First-principles data

| crystal | symmetry | theory | remark | highest optical phonon frequency at Γ [cm⁻¹] |
|---|---|---|---|---|
| NbO | Pm-3m | SOGGA11 | without LO-TO splitting | 456 |